Computed values

The band of the O-H stretch of hydrogen-bonded OH bonded to Si (one mode per cell) at the reacting site after the step O-SiMe3* + AlMe2(OiPr) → O-AlMe(OiPr)* + SiMe4 (earlier: SiMe3(NMe2) binds at O-H and loses NMe2 as HNMe2) on SiO₂(101) (α-cristobalite, 4.9 single silanols/nm²) (A_cell = 1.6 nm²) was studied in r²SCAN+rVV10 (remark: such values missed their lab check in r2SCAN+rVV10; the product may have lower forms), where its harmonic vibrational frequency equals 2879 cm-1 and its harmonic band position after H → D exchange equals 2110 cm-1.
Within PBEsol, the band of the antisymmetric deformation of CH3 bonded to three Mo (mixed with the umbrella of CH3 bonded to three Mo; the lower in wavenumber of 2 such; one mode per cell) at the reacting site after the step OMe* → O* + CH3* (earlier: OMe is adsorbed alone) on uncovered (110) face of molybdenum (A_cell = 1.1 nm²) (remark: such values missed their lab check in r2SCAN+rVV10; the product may have lower forms) is found to have a harmonic vibrational frequency of 1168 cm-1.
Within PBEsol, the band of the scissor of NH2 bonded to Si (2 modes per cell) at the reacting site before the step N-H* + SiMe3(NMe2) → N-SiMe3* + HNMe2 on (10-10) face of beta-Si₃N₄ carrying 4.5 NH₂ sites and 4.5 NH sites per nm² (A_cell = 1.3 nm²) (remark: such values missed their lab check in r2SCAN+rVV10) is found to have an intensity-weighted average harmonic wavenumber of 1520 cm-1.
A Si–Ti defect pair (Si_C–Ti_Si) in 4H-SiC (4H polytype, charge +3, Cs symmetry, local vibrational mode: the 2nd highest of 6, mostly of atoms other than the defect's Si, in a phonon gap) was studied in RPBE at r²SCAN's lattice (remark: its lab check passed, but had no case like this; the ground state's spin is unsure), where its harmonic frequency equals 707 cm-1.